Simulation summary

[LDA] monoclinic ordered WAsI₀.₅Br₀.₅ in Pm (remark: doubtful: it includes the strain energy of another functional's geometry): energy of mixing from WAsI and WAsBr in the Pm structure = 12.95 meV/atom